r2SCAN+rVV10 gives As2Be2Mn2Te10Zn9 in P-4m2, No. 115 a D_calc of 5.58 g/cm3, a decomposition energy (negative if stable) of 30 meV atom⁻¹ and a cohesion energy of 2.91 eV atom⁻¹.